## Zr2IrSi2 (space group Immm)
PET-OMat-S (machine-learned potential) results
remark: without LO-TO splitting
maximum zone-center phonon frequency (no LO-TO splitting): 443 cm⁻¹

## V3Cr2C2N3 (space group R3m, rhombohedral)
MACE-MPA-0 (machine-learned potential) results
remark: without LO-TO splitting
maximum zone-center phonon frequency (no LO-TO splitting): 625 cm⁻¹

## MgTiPd2 (space group Cmmm)
PET-MAD-S 1.6 (machine-learned potential) results
remark: without LO-TO splitting
maximum zone-center phonon frequency (no LO-TO splitting): 288 cm⁻¹

## Ta2P2SO (space group P-1, triclinic)
MACE-MPA-0 (machine-learned potential) results
remark: without LO-TO splitting
maximum zone-center phonon frequency (no LO-TO splitting): 513 cm⁻¹